Computed values

Compound	System	Functional	Remark	Quadrupole coupling C_Q of ¹⁷O [MHz]
amorphous In-Ga-Zn oxide (In:Ga:Zn = 1:1:2)	O atom (bonded to 2 In and 1 Ga; 3.39 Å from the defect) at an O vacancy (charge +2; the missing O was bonded to 2 Ga and 1 Zn; nearest metals Ga at 2.1 Å, Zn at 2.4 Å, Zn at 3.1 Å, Ga at 3.2 Å and Zn at 3.5 Å)	HSE06 on r2SCAN geometries	such values missed their lab check; a learned potential made the glass	5.57